Calculated properties

YI3, neutral yttrium vacancy in a sheet, 32-atom cell; LDA (remark: doubtful); total spin magnetic moment of the cell: 0.479 μ_B; largest on-site spin moment: 0.127 μ_B
Y8Ag2Ga in C2/m; LDA; calculated E_gap: 0.00 eV
CuMnBiSe3 in P21/m, (010) surface, 5.9 Å film; HISS (remark: not the ground state); largest on-site spin moment: 4.330 μ_B
TlMnAsI6 in P312, (11-20) surface, 11.0 Å film; GAM; magnetic moment: 0.56 μB per atom
Bi2Si3O9 in P6_3/m, substitutional selenium on the bismuth site, 1 in 4; r2SCAN+D4; total spin magnetic moment of the cell: 1 μ_B; largest on-site spin moment: 0.306 μ_B
CuPdCs2Cl6 in I4/mmm, neutral cesium self-interstitial, 30-atom cell, from the pure elements; HSE06 (remark: doubtful: it includes the strain energy of another functional's geometry); formation energy E_f: -0.29 eV
Zn2MgO3 in I-4m2; r2SCAN; cell length a: 3.236 Å; c-axis length: 13.56 Å
Al5P2As3 in C2; LDA (remark: doubtful: it includes the strain energy of another functional's geometry); E_form: -0.55 eV atom⁻¹
ScInCrF6 in C2, (100) surface, 8.7 Å film; r2SCAN; magnetic moment: 0.44 μB per atom
GaRh2Sc4 in R-3m, substitutional aluminum on the gallium site, 1 in 4; r2SCAN; density of states within about 0.4 eV of the Fermi energy: 0.563 states/eV per atom
Ni2PTe2 in P6_3/mmc; r2SCAN+D3(BJ); average volume per atom: 19.3 Å³ per atom
BiInAuNi3 (11-20) surface in P3m1, 8.8 Å film; LDA (remark: doubtful: it includes the strain energy of another functional's geometry); γ_surf: 1.05 J m⁻²
CrB-type VB (100) surface in Cmcm, 7.5 Å film; r2SCAN; γ_surf: 4.68 J m⁻²
In2Pt3 in P6_3/mmc; vdW-DF-cx (remark: doubtful); density of states within about 0.4 eV of the Fermi energy: 0.228 states/eV per atom
Al9CoMo2 in P1, neutral aluminum vacancy (site 2 of 5), 36-atom cell, from the pure elements; PBEsol; formation energy E_f: 1.92 eV
Sn4ZnRh2 in R-3m, substitutional silver on the zinc site, 1 in 4; AM05; density of states within about 0.4 eV of the Fermi energy: 0.431 states/eV per atom
Hf3Co2Ge4 (010) surface in C2/m, 7.9 Å film; r2SCAN (remark: doubtful); γ_surf: 1.56 J m⁻²
LaNaRb2F6 (100) surface in I4/m, 9.5 Å film; r2SCAN; EA: 1.33 eV
InBiO2 in R-3m; HISS; density of states within about 0.2 eV of the Fermi energy: 0.110 states/eV per atom
SrAuP in P-6m2; r2SCAN; average volume per atom: 23.1 Å³ per atom
SnZnCs2Te4 (100) surface in I-42m, 18.0 Å film; r2SCAN; calculated direct band gap: 1.391 eV
Ge2Sb2SeTe4 (010) surface in Cm, 11.8 Å film; LDA; EA: 4.05 eV
Fe3Pd4Ni2 in C2/m; r2SCAN; E_form: -0.10 eV atom⁻¹
Ag2LuO4 in I4_1/a; optB88-vdW (remark: doubtful: it includes the strain energy of another functional's geometry); E_form: -1.57 eV atom⁻¹